Compound  Symmetry  Case  Method  Remark  Principal ⁷³Ge hyperfine value (smallest in size) [MHz]  Principal ⁷³Ge hyperfine value (middle in size) [MHz]  Principal ⁷³Ge hyperfine value (largest in size) [MHz]
diamond-cubic germanium  #227  defect pair of substitutional gallium and substitutional nitrogen (Ga$_\text{Ge}$–N$_\text{Ge}$), at the measured lattice, charge -1, spin 1/2, about C3v symmetry, nucleus: Ge with 4 Ge at 2.45 to 2.48 Å, 4.21 Å from the atom with the most spin, mean of 6 alike  HSE06  the cell is far too small for this state; sensitive to the k-mesh; rough, as it's sensitive to the k-mesh; the isotropic part lacks core polarization  -19.8  -20.3  -21.9